Calculations on NaCoS2 [R-3m] with r2SCAN meta-GGA yield a r2SCAN-calculated ε_inf of 9.76.

With PBEsol+DMFT at 600 K with a fixed double counting, paramagnetic, we obtain for KNiCoSe2 [C222] (double counting: fixed, kelvin: 600) an energy gap from paramagnetic DMFT of 0.0 eV, a DMFT mass enhancement of 3.1, a Sommerfeld parameter γ per f.u. in dynamical mean-field theory (DMFT) of 53.7 mJ/(mol K²), a largest long-time local moment (z component, paramagnetic DMFT) of 1.5 μ_B and a largest DMFT instantaneous local moment m_inst along the spin quantisation axis of 1.90 μ_B.

With r2SCAN meta-GGA, we obtain for Li3Mn2SnP [No. 99] a largest atom-resolved magnetic moment of 3.87 μ_B, a magnetization of 0.00 T and a magnetic energy difference ΔE = E_other − E_FM (lowest-energy other order) of -274.4 meV per magnetic atom.

With GGA-PBE, we obtain for TaBe3 [No. 166] a net magnetic moment μ of 0.00 Bohr magnetons per atom.

Calculations on Ba8Mn13Pd3O40 [No. 2] with r2SCAN+U (remark: the magnetic order is undecided) yield a net magnetic moment μ of 0.05 Bohr magnetons per atom.

Calculations on Hg9O6Br2 [No. 2] with r2SCAN+D4 yield a formation energy per atom of -0.39 eV per atom.

With PBEsol against the same structure, we obtain for Li2GeO3 [Cmc21] (compare: structure) a PBEsol energy above the lower-energy polymorph reported for this attempt of 25 meV/atom.

Calculations on ZnSi2N2Br4 [No. 4] with HSE06 hybrid DFT yield a calculated band-gap energy of 4.72 eV.

With r2SCAN+rVV10, we obtain for TlHgCl3 [Pnma] a mass density of 6.34 g/cm³, an energy relative to competing phases of -15 meV/atom and an E_coh per atom of 2.43 eV per atom.

With r2SCAN+rVV10, we obtain for Na4CuAuBi2 [C2/m] a mass density of 6.30 g/cm³, an energy relative to competing phases of 43 meV/atom and an E_coh per atom of 2.53 eV per atom.

With a fit to the RPA's screening (on r2SCAN's bands), we obtain for K2MgCdBr6 [No. 11] a range-separation parameter μ of 1.21 Å⁻¹.

Calculations on LiMn2O3(OH)3 [Cm] with r2SCAN meta-GGA yield a mean atomic volume of 8.2 Å^3/atom.

With r2SCAN meta-GGA, we obtain for RuAt2 [No. 227] a net magnetic moment μ of 0.00 Bohr magnetons per atom.

Calculations on Ta3WC3 [No. 166] with r2SCAN meta-GGA yield a formation energy per atom of -0.54 eV per atom.

Calculations on InCrO3 [No. 161] (start: HSE06) with spin-polarised G0W0@HSE06 (with PBE+U's spin-orbit coupling added) yield a SOC-corrected G₀W₀ bandgap (HSE06 starting point) of 3.80 eV, a conduction band edge spin splitting (HSE06+G0W0 with SOC) of 0.07 eV and a separation between the CBM and the lowest empty d state in spin-orbit-corrected one-shot GW starting from HSE06 of 0.94 eV.

Calculations on CsK2Zn3As3 [No. 187] with HSEsol yield a calculated direct gap E_g^dir of 1.13 eV, a mass density of 4.31 g/cm³ and an energy relative to competing phases of 0 meV/atom.

Calculations on CaPbTi2O6 [No. 107] with r2SCAN meta-GGA yield a formation energy per atom of -2.96 eV per atom.

Calculations on (H3O)ZnAsO4 [No. 1] with r2SCAN meta-GGA yield a formation energy per atom of -1.25 eV per atom.

Calculations on CsAgF3 [No. 140] with r2SCAN+rVV10 yield a formation energy per atom of -2.13 eV per atom.

Calculations on KAlTe2 [No. 140] with GGA-PBE yield a mass density of 3.97 g/cm³ and an E_coh per atom of 3.08 eV per atom.

Calculations on NaFe2F6 [No. 65] with r2SCAN+U yield a mass density of 3.68 g/cm³ and an energy relative to competing phases of 16 meV/atom.

Calculations on LiCuMnS2 [No. 115] with GGA-PBE yield a mass density of 3.50 g/cm³, an energy relative to competing phases of 23 meV/atom and an E_coh per atom of 3.74 eV per atom.

With HSEsol, we obtain for Lu2O2IBr [No. 99] a calculated band-gap energy of 4.05 eV.

Calculations on NH4FeF4 [No. 120] with r2SCAN+rVV10 yield a formation energy per atom of -1.66 eV per atom.

Calculations on Tl4PbTe3 [I4/mcm] with r2SCAN meta-GGA yield a net magnetic moment μ of 0.00 Bohr magnetons per atom.

With r2SCAN meta-GGA, we obtain for HfWIr2Si2 [P21/m] a mass density of 14.96 g/cm³, an energy relative to competing phases of 20 meV/atom, an E_coh per atom of 7.12 eV per atom and a D(E_F) of 0.40 per eV per atom.

With GGA-PBE, we obtain for LiFeP [No. 129] a calculated band-gap energy of 0.00 eV.

With r2SCAN meta-GGA, we obtain for Gd2CH2 [No. 164] a mass density of 7.49 g/cm³, an E_coh per atom of 4.64 eV per atom and a D(E_F) of 0.05 per eV per atom.

With GGA-PBE, we obtain for Li7Sn [R-3m] a formation energy per atom of -0.22 eV per atom.

Calculations on BeAl2SeS3 [No. 62] with r2SCANh yield a mean atomic volume of 19.7 Å^3/atom.

Calculations on Hf2Pd [No. 139] with r2SCAN meta-GGA yield a mass density of 13.31 g/cm³, an energy relative to competing phases of -46 meV/atom, an E_coh per atom of 6.12 eV per atom and a D(E_F) of 0.58 per eV per atom.

With r2SCAN meta-GGA, we obtain for RbLuO2 [No. 166] a formation energy per atom of -2.95 eV per atom.